DFT results

r²SCAN+D3(BJ) run on ZrMoS2Te2 [Cm] finished: D(E) averaged from about 0.4 eV below to about 0.4 eV above EF = 0.588 states/eV per atom
SOGGA run on titanium ruthenium germanide TiRuGe [No. 62] finished: D(E) averaged from about 0.4 eV below to about 0.4 eV above EF = 0.596 states/eV per atom
r2SCAN run on intermetallic IrRh6Co7 [No. 156] finished: D(E) averaged from about 0.4 eV below to about 0.4 eV above EF = 1.014 states/eV per atom, DOS spin polarization near EF = -20.98 %, largest on-site spin moment = 2.167 μ_B
HSE06 run on titanium boride TiB2 [No. 164], Mn on the Ti site, substitution level 1/18 finished: D(E) averaged from about 0.4 eV below to about 0.4 eV above EF = 0.099 states/eV per atom, DOS spin polarization near EF = 16.37 %, net spin magnetisation per cell = 3.915 μ_B, largest on-site spin moment = 3.681 μ_B
HSE06 run on La4Pt [I4/m], Zn substituting for Pt, 1 in 5 finished: D(E) averaged from about 0.4 eV below to about 0.4 eV above EF = 1.054 states/eV per atom
PBEsol run on intermetallic Rh5PtAl6 [No. 65], neutral Rh vacancy (site 3 of 3), simulation box of 36 atoms finished: D(E) averaged from about 0.4 eV below to about 0.4 eV above EF = 0.315 states/eV per atom
r2SCAN run on Ti3Ni2Au3 [P-62m], Hf substituting for Ti, 1 in 9 (remark: doubtful: the average over energy may be far from the value at the Fermi level itself, and can even change the other way) finished: D(E) averaged from about 0.4 eV below to about 0.4 eV above EF = 0.736 states/eV per atom
PBEsol run on Zr3Co4Si4 [Immm] finished: D(E) averaged from about 0.4 eV below to about 0.4 eV above EF = 0.699 states/eV per atom